bare Ru(0001) vs. methylated a-SiO2 as a SiOCH model (2.8 nm⁻² Si-CH3, 1.4 nm⁻² OH), initial uptake of tricarbonyl(trimethylenemethane)ruthenium after the inhibitor benzotriazole (100 Pa; a full layer wherever it stays), P_prec = 10 Pa; transition-state theory on r²SCAN+rVV10 (no better than guessing on published processes) (remark: this method missed its lab check on sticking probabilities; first steps on ideal surfaces, not a film's selectivity; one patch of a glass that a learned potential made; the limits are for a further step that takes 1 s or no time; the slab may have a lower form; this approach missed its lab check on selectivity; uptake on Ru(0001) is rough; uptake on SiOCH may be too low); lower limit of log10 of the uptake-rate ratio Ru(0001)/SiOCH at 250 °C: 9.7; lower limit of log10 of the uptake-rate ratio Ru(0001)/SiOCH at 350 °C: 8.9; log10(uptake rate on Ru(0001) / uptake rate on SiOCH) at 250 °C, upper limit: 11.1; log10(uptake rate on Ru(0001) / uptake rate on SiOCH) at 350 °C, upper limit: 12.2